At the r2SCAN level, orthorhombic Hf2ZrVO8 (Cmmm, no. 65) (biaxially strained by -3.6% in the (001) plane) shows a cell volume per atom of 11.3 A^3/atom.

At the PBEsol level, trigonal HfCrO2 (P321, no. 150) shows a cell volume per atom of 11.0 A^3/atom.

According to r2SCAN, luzonite-type In0.25Ga0.75As has a cell volume per atom of 24.1 A^3/atom.

At the GFN1-xTB (tight binding) level, rhombohedral ordered Hf0.25Ti0.75N (R-3m, no. 166) (ε_[0001] = +1%, uniaxial) shows a cell volume per atom of 9.5 A^3/atom.

According to MACE-MPA-0 (machine-learned potential), orthorhombic ordered CuIn0.5Ga0.5Se2 (Ama2, no. 40) has a cell volume per atom of 24.1 A^3/atom.

According to LDA, rhombohedral ordered Mg0.5Zn0.5O (R-3m, no. 166) (ε_[11-20] = +3%, uniaxial) has a cell volume per atom of 9.3 A^3/atom.

At the PET-OMat-S (machine-learned potential) level, monoclinic PtNiGeSi (P2_1/m, no. 11) shows a cell volume per atom of 14.7 A^3/atom.

According to LDA, trigonal NbS2 (niobium(IV) sulfide) (P-3m1, no. 164) has a cell volume per atom of 17.6 A^3/atom.